DFT results

Calculations on a Si-on-In substitution (next to 4 N) in AsIn4N3 (space group Cm) (1/16 substitution) with GGA-PBEsol (remark: doubtful: this method may have relaxed the cell to another structure than the given one) yield a density of states within about 0.4 eV of the Fermi level of 0.177 states/eV per atom.
Calculations on an Ir-on-Rh substitution in MoNbRhTa (space group F-43m) (1/8 substitution) with MS-B86bl yield a density of states within about 0.4 eV of the Fermi level of 0.864 states/eV per atom.
With r²SCAN+rVV10, we obtain for Fe2Ni5 (space group C2/c) a density of states within about 0.4 eV of the Fermi level of 0.831 states/eV per atom, a spin polarisation near the Fermi level of -66.78 % and a largest spin moment on one atom of 3.108 μB.
With HSEsol, we obtain for a neutral Si vacancy defect (4-fold site) in GePt2Si2 (space group P-1) (30 atoms/cell) a density of states within about 0.4 eV of the Fermi level of 0.263 states/eV per atom.